Q: What does PET-OMat-S (machine-learned potential) give for orthorhombic ordered Hf4AuSi0.5Ge0.5C2 in Imm2?
A: The bulk modulus B is 154 GPa.

Q: What does DFT-PBEsol give for the tetragonal Ga3Mn2(110) surface in P4/m (film thickness 8.5 Å)?
A: The vacuum work function is 4.26 eV.